First-principles data

Task: estimate the r2SCAN result for LiGeTaO5 [P21/c].
Answer: strongest infrared line 714 cm-1, strongest infrared line's intensity 1440 km/mol, total infrared intensity 9199 km/mol and highest polar longitudinal frequency 971 cm-1

Task: estimate the r2SCAN+rVV10 and r2SCAN result for orthorhombic Ba2OS [#31].
Answer: strongest infrared line 153 cm-1, strongest infrared line's intensity 520 km/mol, total infrared intensity 2205 km/mol and highest polar longitudinal frequency 356 cm-1

Q: What does r2SCAN+U and HSE06 give for ZnCo2F6 [P-31m]?
A: The strongest infrared line is 378 cm-1, the strongest infrared line's intensity is 868 km/mol, the total infrared intensity is 2015 km/mol and the highest polar longitudinal frequency is 516 cm-1.

Task: estimate the r2SCAN+rVV10 and r2SCAN result for ScBr3 [R-3].
Answer: strongest infrared line 214 cm-1, strongest infrared line's intensity 760 km/mol, total infrared intensity 983 km/mol and highest polar longitudinal frequency 325 cm-1

Task: estimate the r2SCAN+rVV10 and r2SCAN result for tetragonal CdIn2Se4 [#121].
Answer: strongest infrared line 195 cm-1, strongest infrared line's intensity 421 km/mol, total infrared intensity 1168 km/mol and highest polar longitudinal frequency 237 cm-1

Q: What does r2SCAN give for orthorhombic Bi2Al4O9 [#55]?
A: The strongest infrared line is 474 cm-1, the strongest infrared line's intensity is 2091 km/mol, the total infrared intensity is 12689 km/mol and the highest polar longitudinal frequency is 948 cm-1.

Q: What does r2SCAN give for Li3VO4·6H2O [R3]?
A: The strongest infrared line is 3047 cm-1, the strongest infrared line's intensity is 8465 km/mol, the total infrared intensity is 39872 km/mol and the highest polar longitudinal frequency is 3259 cm-1.

Task: estimate the r2SCAN+rVV10 and r2SCAN result for orthorhombic GeO [#29].
Answer: strongest infrared line 442 cm-1, strongest infrared line's intensity 463 km/mol, total infrared intensity 1620 km/mol and highest polar longitudinal frequency 657 cm-1

Task: estimate the r2SCAN+rVV10 and r2SCAN result for orthorhombic TlAgTe [#62].
Answer: strongest infrared line 110 cm-1, strongest infrared line's intensity 118 km/mol, total infrared intensity 441 km/mol and highest polar longitudinal frequency 135 cm-1

Task: estimate the r2SCAN+U and HSE06 result for monoclinic Y2NiF8 [#12].
Answer: strongest infrared line 389 cm-1, strongest infrared line's intensity 700 km/mol, total infrared intensity 3235 km/mol and highest polar longitudinal frequency 663 cm-1

Task: estimate the r2SCAN+rVV10 and r2SCAN result for PbMo2O5(SeO3)2 [P-1].
Answer: strongest infrared line 677 cm-1, strongest infrared line's intensity 4116 km/mol, total infrared intensity 15978 km/mol and highest polar longitudinal frequency 982 cm-1

Task: estimate the r2SCAN result for rhombohedral Cu3TaTeS3 [#160].
Answer: strongest infrared line 410 cm-1, strongest infrared line's intensity 313 km/mol, total infrared intensity 413 km/mol and highest polar longitudinal frequency 420 cm-1

Q: What does r2SCAN+U and HSE06 give for monoclinic K2Co(SeO3)2 [#12]?
A: The strongest infrared line is 718 cm-1, the strongest infrared line's intensity is 1379 km/mol, the total infrared intensity is 4570 km/mol and the highest polar longitudinal frequency is 825 cm-1.

Q: What does r2SCAN+rVV10 and r2SCAN give for orthorhombic BaAg2HfSe4 [#23]?
A: The strongest infrared line is 235 cm-1, the strongest infrared line's intensity is 208 km/mol, the total infrared intensity is 1116 km/mol and the highest polar longitudinal frequency is 251 cm-1.

Q: What does r2SCAN and HSE06 give for beta-Gd2B4O9?
A: The strongest infrared line is 936 cm-1, the strongest infrared line's intensity is 1396 km/mol, the total infrared intensity is 14363 km/mol and the highest polar longitudinal frequency is 1430 cm-1.

Task: estimate the r2SCAN result for hexagonal AgAlO2 [#194].
Answer: strongest infrared line 481 cm-1, strongest infrared line's intensity 1654 km/mol, total infrared intensity 2760 km/mol and highest polar longitudinal frequency 820 cm-1

Q: What does r2SCAN give for baddeleyite TiO2?
A: The strongest infrared line is 425 cm-1, the strongest infrared line's intensity is 1397 km/mol, the total infrared intensity is 5059 km/mol and the highest polar longitudinal frequency is 850 cm-1.

Q: What does r2SCAN and PBEsol+U give for cubic CrPTe [#198]?
A: The strongest infrared line is 310 cm-1, the strongest infrared line's intensity is 57.1 km/mol, the total infrared intensity is 93.5 km/mol and the highest polar longitudinal frequency is 333 cm-1.

Q: What does r2SCAN+rVV10 and r2SCAN give for Ba3Sn2P4 [P21/c]?
A: The strongest infrared line is 167 cm-1, the strongest infrared line's intensity is 634 km/mol, the total infrared intensity is 4645 km/mol and the highest polar longitudinal frequency is 336 cm-1.

Q: What does r2SCAN+U+rVV10 and HSE06 give for triclinic CoAuF6 [#2]?
A: The strongest infrared line is 680 cm-1, the strongest infrared line's intensity is 541 km/mol, the total infrared intensity is 2124 km/mol and the highest polar longitudinal frequency is 749 cm-1.

Task: estimate the r2SCAN+U and HSE06 result for triclinic AgCrF6 [#2].
Answer: strongest infrared line 543 cm-1, strongest infrared line's intensity 1102 km/mol, total infrared intensity 3196 km/mol and highest polar longitudinal frequency 746 cm-1

Q: What does r2SCAN+U and HSE06 give for tetragonal FeGeSbO6 [#102]?
A: The strongest infrared line is 451 cm-1, the strongest infrared line's intensity is 2722 km/mol, the total infrared intensity is 8135 km/mol and the highest polar longitudinal frequency is 784 cm-1.

Q: What does r2SCAN give for scheelite-type LuVO4?
A: The strongest infrared line is 744 cm-1, the strongest infrared line's intensity is 3421 km/mol, the total infrared intensity is 6205 km/mol and the highest polar longitudinal frequency is 915 cm-1.

Task: estimate the r2SCAN+rVV10 and r2SCAN result for monoclinic GePO3F [#14].
Answer: strongest infrared line 1066 cm-1, strongest infrared line's intensity 1346 km/mol, total infrared intensity 4270 km/mol and highest polar longitudinal frequency 1217 cm-1